r2SCAN gives dititanium nitride (P4/mmm, #123) a modulus of rigidity of 123 GPa and a Young's modulus of 310 GPa.

r2SCAN predicts that Sc₂RhIn (Fm3̄m, #225) has a modulus of rigidity of 31 GPa and a Young's modulus of 85 GPa.

r²SCAN+D4 gives Ge(SeO₃)₂ (P2₁/c, #14) a modulus of rigidity of 30 GPa and a Young's modulus of 73 GPa.

r²SCAN+rVV10 predicts that LaTh₂As₃ (Immm, #71) has a modulus of rigidity of 52 GPa and a Young's modulus of 132 GPa.